Calculated properties

adsorbate-free Si(001)-(2x1), band of the Si-Si stretch of SiH2 bonded to Cl and Si (mixed with the motion of the slab's own bonds; one mode per cell) at the reacting site after the step SiH3Cl(g) → SiH2Cl* + H* (at the two atoms of one dimer (bare Si and bare Si)), cell covering 2.4 square nanometres; r²SCAN+rVV10 (remark: the product may have lower forms); harmonic vibrational wavenumber ν̃: 459 1/cm
OH-terminated α-cristobalite SiO2(101) with 4.9 single Si-OH groups per nm², band of the O-H stretch of OH bonded to Si (one mode per cell) at the reacting site before the step O-SiH3* + H2O → O-SiH2(OH)* + H2 (earlier: SiH3(NiPr2) binds at O-H and loses NiPr2 as HNiPr2), cell covering 1.6 square nanometres; r²SCAN+rVV10 (remark: such values missed their lab check in r2SCAN+rVV10); harmonic vibrational wavenumber ν̃: 3764 1/cm; anharmonic frequency (Morse estimate): 3569 1/cm; harmonic frequency with H replaced by D: 2742 1/cm